First-principles data

As(N)–B(Ga) in GaN (charge +1, Cs symmetry, local vibrational mode: the 3rd highest of 7, mostly of atoms other than the defect's B, in a phonon gap) was studied in RPBE at r2SCAN's lattice (remark: its lab check passed, but had no case like this), where its harmonic wavenumber equals 504 cm^-1.